Simulation summary

compound	space group	case	theory	result
orthorhombic ordered NiP<sub>0.5</sub>As<sub>0.5</sub>	#38	+1.5% strain applied along the [010] axis	DFT-PBEsol	longest distance from P to its first shell of neighbours 2.379 Å; mean transverse strain -0.530 %
tetragonal Y<sub>2</sub>ScInN<sub>4</sub>	#139	-2% biaxial strain parallel to (110)	DFT-PBE	lattice constant a 4.749 Å; lattice constant c 9.397 Å; density 6.172 g/cm³; mean distance to the nearest neighbour 2.300 Å; shortest distance from In to its first shell of neighbours 2.374 Å; longest distance from In to its first shell of neighbours 2.488 Å
cubic CuCo<sub>5</sub>S<sub>8</sub>	#216	-	vdW-DF-C09	formation energy -0.67 eV/atom
PtSe<sub>2</sub>	-	freestanding sheet, uniaxially strained in-plane by -0.5%, normal to a shortest lattice vector	PET-OMAD-S (machine-learned potential)	lowest optical phonon at the zone centre (negative if imaginary) 177.6 cm⁻¹